DFT results

amorphous In2O3, O atom (bonded to 3 In; 3.24 Å from the defect) at an O vacancy holding two H (charge 0; as two H on metals; the missing O was bonded to 4 In; nearest metals In at 2.0 Å, In at 2.1 Å, In at 2.9 Å, In at 3.2 Å and In at 3.6 Å) | DFT-r2SCAN (remark: not checked against measurements; a learned potential made the glass; the structure isn't a minimum in HSE06; with the core hole its sign may differ) | initial-state chemical shift of the O 1s binding energy from its mean in the defect-free film -0.54 eV | initial-state chemical shift of the O 1s XPS binding energy from the same atom's defect-free value -0.26 eV
[Cr(C6H4O2)(H2O)4]+ in aqueous media, octahedral, quartet, ligand bound by 2 phenolic O; ligand, in any protonation state: catecholate | ωB97M-V/SMD//B3LYP-D4 with no outer waters | intrinsic atomic orbital (IAO) charge of the Cr atom 1.53 e | intrinsic atomic orbital charge on the catecholate ligand -1.22 e | average H2O ligand charge (IAO) 0.17 e | max q_IAO(H) 0.445 e | spin population ρ_s(Cr) 2.90
amorphous InGaZnO4, O atom (bonded to 4 Zn; 3.21 Å from the defect) at an O vacancy (charge +2; the missing O was bonded to 2 Ga and 1 Zn; nearest metals Ga at 1.6 Å, Zn at 1.9 Å, Zn at 2.5 Å, Ga at 2.8 Å and Zn at 3.1 Å) | DFT-r2SCAN (remark: not checked against measurements; a learned potential made the glass; includes a lasting rearrangement of the glass; without the cell's charged background, about 0.2 eV higher per unit of positive charge; with the core hole its sign may differ) | initial-state chemical shift of the O 1s binding energy from its mean in the defect-free film 0.30 eV | initial-state chemical shift of the O 1s XPS binding energy from the same atom's defect-free value 0.16 eV
beta-N4Si3, N-site C (C_N), charge 0, spin 1/2, on the N site with 3 Si at a mean 1.73 Å, about C3h symmetry, nucleus: Si with 4 N at 1.73 to 1.74 Å, 3.38 Å from the atom with the most spin, mean of 6 alike | DD-PBE0 on HSE06 geometries | spin density integrated over the atom's Voronoi cell 0.000 electrons
Ru [#194], freestanding 0.64 nm thick membrane with (0001) surface orientation, made, 3 atomic planes, ordered array of 7.9 F adatoms per nm² on the upper surface | DFT-r2SCAN | DOS(E_F) normalised by the number of atoms in the conductor 0.733 states/(eV atom)
a-SiO2 functionalized with OH at 4.1 groups/nm², C atom (bonded to 3 H and Al; C-Al 1.96 Å; one of 2 alike) of intact adsorbed AlMe3, at a coverage of 0.69/nm² | r2SCAN+rVV10 (remark: one small patch, and a learned potential made the glass; the surface is metastable, as it has a lower form; at best metastable, as a reacted form is lower) | distance from C to its nearest bonded H neighbour 1.09 Å | d_max(C–H) 1.10 Å | height above the topmost non-hydrogen atom of the adsorbate-free surface 2.8 Å
P in place of one Mo atom 0.7 Å below the Mo(111) surface | r2SCAN+rVV10 on rescaled rev-vdW-DF2 geometries (remark: the same calculation in rev-vdW-DF2 missed its lab check on pure metals) | ΔE for host + PH3(g) → host with P in place of one Mo + 3/2 H2(g) + Mo(s) -1.66 eV | segregation energy relative to the equivalent site 5.2 Å below the surface (negative if this site is favored) -1.91 eV
aqueous cleavage of the Ga-O bond of [Ga(H2O)5-OH2]³⁺ by water, pure water, 3 explicit water molecules added, exchange of coordinated water with solvent | ωB97M-V/SMD//B3LYP-D4 (remark: this method missed its lab check; the change with temperature is unreliable; continuum solvation is poor at so high a charge; ωB97M-V's barriers on metals are below measured ones) | Gibbs free energy of activation ΔG‡ at 80 °C for the greatest climb from the reactants or any previously reached minimum 53.2 kJ mol⁻¹ | base-10 logarithm of the per-bond Eyring rate (s⁻¹) in neat water at 80 °C 5.0 | Gibbs free energy of activation ΔG‡ at 160 °C for the greatest climb from the reactants or any previously reached minimum 54.5 kJ mol⁻¹ | base-10 logarithm of the per-bond Eyring rate (s⁻¹) in neat water at 160 °C 6.4